First-principles data

Crystal; Symmetry; System; Functional; Volume [Å³/atom]
Pb0.743Sr0.257Te; Fm-3m; random alloy; r2SCAN+rVV10; 35.0
Ba2Ta3.5Nb11.5O32; R-3; statistically disordered mixed crystal; DFT-r2SCAN; 12.8